DFT results

Q: What does DFT-HSE06 give for a missing O atom in triclinic O6 Sb2 W1 (P-1) (Wyckoff position 2i (0.31, 0.12, 0.44)) (remark: further charges may be stable)?
A: The transition level above valence band (+2/0) is 2.09 eV and the transition level below conduction band (+2/0) is 0.35 eV.

Task: estimate the DFT-r2SCAN result for a tetragonal Sr2FeMoO6(0 0 1) slab (I4/m) (outermost layer half a plane of Sr2O2, subsurface FeMoO4).
Answer: work function 2.1 eV

Task: estimate the DFT-HSE06 result for the (100) surface of KC6HO4Cl2·2H2O (P21/c) (ending in half a plane of H over O, from the bulk band edges).
Answer: electron affinity 4.1 eV

Task: estimate the PBE0 result for N on O's site next to Zn on Al's site in α-Al2O3 (R-3c) (remark: the host may rearrange around N_O–Zn_Al(+3)).
Answer: binding energy (positive if they attract) (N_O(+3) + Zn_Al(0) → N_O–Zn_Al(+3)) 2.11 eV

Q: What does r2SCAN+rVV10 give for hexagonal In1 Te1 (P63/mmc)?
A: The exfoliation energy is 14.5 meV/Å², the exfoliation energy is 58 meV/atom and the layer ionisation energy is 5.70 eV.

Task: estimate the r2SCAN with HSE06 band edges result for a native Ca interstitial in perovskite CaTiO3 (Pnma) (remark: By its imaginary polar vibration the perfect crystal would distort at 0 K, and these numbers are for the undistorted form).
Answer: transition level above valence band (+2/+1) 3.92 eV, transition level below conduction band (+2/+1) 0.00 eV, transition level above valence band (+1/0) 3.92 eV and transition level below conduction band (+1/0) 0.00 eV

Q: What does DFT-HSE06 give for a vacancy of O next to a vacancy of O in α-quartz SiO2 (P3221) (remark: v_O–v_O(+4) may not be converged)?
A: The metastable transition level above valence band (+4/+3) is 3.36 eV and the metastable transition level below conduction band (+4/+3) is 4.42 eV.

Task: estimate the DFT-HSE06 result for Ag on Cd's site next to As on Te's site in zinc-blende CdTe (F-43m).
Answer: transition level above valence band (-1/-2) 0.99 eV and transition level below conduction band (-1/-2) 0.52 eV

Task: estimate the DFT-r2SCAN result for a dilute Nb solute in Ta (Im-3m) (remark: it replaces Ta).
Answer: heat of solution from its element -0.01 eV, heat of solution at saturation -0.01 eV, change of volume 0.0 Å³ per solute atom and strongest binding with a neighbouring vacancy -0.01 eV

Q: What does DFT-r2SCAN give for a B2 MnZn(1 1 1) slab (Pm-3m) (outermost layer Mn, subsurface Zn)?
A: The work function is 3.7 eV.

Task: estimate the DFT-HSE06 result for the (011) surface of AgAlTeS (I212121) (ending in S over Al, from the bulk band edges).
Answer: electron affinity 4.2 eV

Q: What does DFT-HSE06 give for substitutional Tl on the Pb site in monoclinic O15 Pb5 Ti1 Zr4 (Cm) (2a site at (-0.0, 0, 0.8))?
A: The transition level above valence band (+1/-1) is 0.74 eV and the transition level below conduction band (+1/-1) is 3.25 eV.

Task: estimate the DFT-r2SCAN result for the (102) surface of YPdGa2Al4 (P4/mmm) (ending in Al over Ga).
Answer: work function 4.4 eV

Task: estimate the DFT-HSE06 result for interstitial Ag in Ag2Ti4O9 (C2/m).
Answer: transition level above valence band (+1/0) 3.01 eV and transition level below conduction band (+1/0) 0.16 eV

Q: What does DFT-r2SCAN give for Gd2Ti2O7 (Fd-3m)?
A: The nearest neighbours (Ti–O) is 1.96 Å and the nearest neighbours (Gd–O) is 2.20 Å.

Q: What does DFT-HSE06 give for a native K interstitial in monoclinic Br1 H1 K2 O1 (P21/m)?
A: The transition level above valence band (+1/0) is 4.99 eV and the transition level below conduction band (+1/0) is 0.18 eV.